Calculated properties

Q: What does r²SCAN give for LaY2Cd (space group Pmm2)?
A: The electronic DOS in a window of about ±0.2 eV centered on the Fermi energy is 1.250 states/eV per atom, the mean magnitude of the group velocity on the Fermi surface is 2.244 10⁵ m/s, the isotropic shear modulus μ (Hill approximation) is 19.05 GPa, the Young's modulus (Voigt–Reuss–Hill average) is 49.29 GPa, the direction-averaged Drude plasma frequency is 2.710 eV and the ⟨ρλ⟩ (orientational average) is 18.50 10⁻¹⁶ Ω m².

Q: What does TM give for Cr3Si-type V3Pt?
A: The electronic DOS in a window of about ±0.2 eV centered on the Fermi energy is 1.429 states/eV per atom.